Calculations on rhombohedral MgVN₂ (No. 166) (spins alternating (10-11) planes) with HISS (remark: doubtful: the run may have ended in a false, metastable or unconverged electronic or spin state) yield a calculated VBM–CBM gap of 1.33 eV.